Simulation summary

We ran RPBE on a single Sb adatom at an A step (with a square microfacet) of Ir(111) (remark: not checked against measurements) and found that its adatom binding energy at the foot of the step, relative to the free atom (negative if bound) is -4.879 eV. When splitting of RhCl(PF3)2* into RhCl(PF3)* and PF3* on the (211) face of rhodium with preadsorbed oxygen at 7.9 × 10¹⁴ cm⁻² (in-plane cell area 1.78 nm²) is calculated with harmonic transition-state theory on RPBE//rev-vdW-DF2 (remark: the surface itself rearranges; the layer rearranges into a higher form than its reference, and a lower one may exist; it may split as it lands; the barrier may be far too high, as the path may not begin at the reactant's lowest pose; may be too fast, as any rise to the separated fragments isn't counted), the base-10 logarithm of the forward reaction rate constant in s⁻¹ at 200 °C is 3.0, the base-10 logarithm of the forward reaction rate constant in s⁻¹ at 300 °C is 4.6 and the base-10 logarithm of the forward reaction rate constant in s⁻¹ at 400 °C is 5.7. We ran TASK on fluorine on the nitrogen site near the interface of Si3N4 on polar-face GaN (Ga-face GaN(0001)/Si3N4, interface no. 1, 6.1 Å on the GaN side) (remark: one site in one model; the same calculation in HSE06 missed its lab check) and found that its defect transition level (+2/0) above EV of GaN is 2.32 eV. We ran LAK on r2SCAN geometries on an O atom (bonded to 1 In and 2 Ga; 3.38 Å from the defect) at an O vacancy holding two H (charge +2; as one H on metal and a hydroxyl; the missing O was bonded to 2 In and 1 Ga; nearest metals Ga at 1.9 Å, In at 2.2 Å, In at 2.2 Å, In at 3.4 Å and In at 3.7 Å) in a-In-Ga-O (cation ratio In:Ga = 2:1) (remark: such values missed their lab check; a learned potential made the glass) and found that its ¹⁷O quadrupolar coupling constant C_Q is 3.94 MHz. When the band of the bend of OH bonded to Ru and Si (one mode per cell) at the reacting site before the step O-Ru(C5H5)* + HCOOH → O-Ru(O2CH)* + CpH (earlier: RuCp2 binds at O-H and loses Cp as CpH) on low-cristobalite SiO2(101) (single-silanol coverage: 4.9 nm⁻²) (in-plane cell area of 1.6 nm²) is calculated with r2SCAN+rVV10 (remark: such values missed their lab check in r2SCAN+rVV10), the harmonic vibrational wavenumber ν̃ is 972 1/cm. We ran HSE06 on r2SCAN geometries on an extra Ni atom in silicon-rich hydrogenated amorphous silicon nitride (SiN:H) with 13% H (Fermi level at mid-gap) (remark: not checked against measurements; the glass is a bond-switching model) and found that its charge state with the lowest formation energy is 0.00 e. When the point defect Fe_Si in 3C-carborundum (3C polytype, charge +1, spin 1/2, about D2d symmetry, nucleus: Si with 4 C at 1.88 to 1.91 Å, 3.1 Å from the atom with the most spin, mean of 8 alike) is calculated with r2SCAN on HSE06 geometries (remark: the ground state is unsure; may be spin-contaminated; the isotropic part lacks core polarization), the ²⁹Si isotropic hyperfine coupling constant is -6.19 MHz and the b(²⁹Si) (A∥ = a + 2b) is -0.75 MHz. When the reaction ZrCl4(g) + 3 Al(CH3)3(g) → ZrAl3(s) + 5/2 C2H6(g) + 4 CH3Cl(g) is calculated with RPBE//rev-vdW-DF2 (remark: this method missed its lab check, putting depositions too far uphill), the reaction energy without zero-point or thermal corrections is 3.08 eV, the thermodynamic driving force as ΔG of reaction at 200 °C, each gas at 1 bar is 2.88 eV, the thermodynamic driving force as ΔG of reaction at 300 °C, each gas at 1 bar is 2.78 eV and the thermodynamic driving force as ΔG of reaction at 400 °C, each gas at 1 bar is 2.70 eV. We ran HSE06 on a complex of one nitrogen vacancy and 2 hydrogen atoms near the interface of Si3N4 on Si(001) (d_int = 0.3 Å (in a-Si3N4, from interface #1)) (remark: one site in one model; the passivant doesn't stay bonded at the defect) and found that its total spin magnetic moment (q = 0) is 1 μB and its Hirshfeld spin population of the most spin-polarized atom, Si, charge state 0 is 0.38 μB. When Σ3 (112)[1-10] symmetric tilt grain-boundary diffusion of the substitutional P–vacancy pair, vacancy on Ru sites, in CsCl-type RuAl is calculated with r2SCAN (remark: not checked against measurements; the defect's lowest form includes an antisite, and might come apart; a path might leave an antisite behind), the migration barrier along [1-10] is 2.46 eV and the migration barrier along [11-1] is 3.23 eV. When the point defect F_i in BiSbTe3 [#10] (ordered alloy) is calculated with DD-RSH-CAM (remark: a lower state may be missing; a charge may not be stable; a further charge may be stable; this method missed its lab check), the highest stable charge state is 1 e and the lowest stable net charge is -1 e. When hydroxylated m-ZrO2(001) [7.5 bridging OH nm⁻², 3.7 OH nm⁻² → Br] (surface area of 1.07 nm² per cell) is calculated with r2SCAN+rVV10, the surface-modification-induced change in vacuum level relative to the electrostatic potential at the slab center is 0.93 eV. We ran LDA on polar orthorhombic (Pca21) HfO2 with Sc on 12.5% of the cation sites and W on 6.25% of the cation sites (no applied stress, Hf26Sc4W2O64 quasirandom supercell (one configuration), homogeneous reversal via polar-spacer layer interchange) (remark: the same calculation in r2SCAN+rVV10 missed its lab check; another path to the same state is lower; real films switch at far lower fields) and found that its intrinsic coercive field for forward switching, from the steepest slope of the energy path is 15.7 MV/cm and its intrinsic Ec from the steepest slope of the path (backward) is 16.5 MV/cm. When SiH3N(CH3)2* → N(CH3)2* + SiH3* on iPr-amd-precovered (1.3 nm⁻²) Co/Si-terminated CoSi(100) (1.56 nm² cell, iPr-amd: N,N'-diisopropylacetamidinate) is calculated with RPBE//rev-vdW-DF2 (remark: it may split as it lands; the program warned about an electronic state; only an estimate, as no saddle converged; the reactant is unbound in this method, so this means little), the forward activation barrier from the adsorbed reactant is 1.06 eV. When an ordered monolayer of the carboxylic acid C7H6O2 (R-COOH → RCOO* + H*, R = phenyl, H* on a surface anion) on bare tetragonal SrTiO3(001), SrO-ended (molecular coverage 4.95 nm⁻², 3 per periodic cell) is calculated with optB88-vdW on rev-vdW-DF2 geometries (remark: not checked against measurements), the reaction energy per molecule relative to the uncoated surface and gas-phase molecules (negative = favorable) is -2.53 eV. When the etch step (*N)Si(OH)3 + H2O(g) → *NH + Si(OH)4(g) (H2O breaking the last Si-N back bond, with a neighbouring group of the surface as the proton's relay; once the site has reacted with 2 H2O) on NH2/NH-terminated β-Si3N4(0001) (6.0 NH2/nm², 6.0 NH/nm²) (simulation cell of 1.50 nm²) is calculated with transition-state theory on r2SCAN+rVV10 (remark: this method missed its lab check on barriers; a lower path may exist), the log10 reaction rate (s⁻¹ per free site, from gas, 1 Torr, 25 °C) is -14.6, the log10 reaction rate (s⁻¹ per free site, from gas, 1 Torr, 250 °C) is -6.2, the log10 reaction rate (s⁻¹ per free site, from gas, 1 Torr, 600 °C) is -1.6, the log₁₀[k(25 °C)/s⁻¹] for reaction from the adsorbed complex is -14.0, the log₁₀[k(250 °C)/s⁻¹] for reaction from the adsorbed complex is -1.3 and the log₁₀[k(600 °C)/s⁻¹] for reaction from the adsorbed complex is 5.6.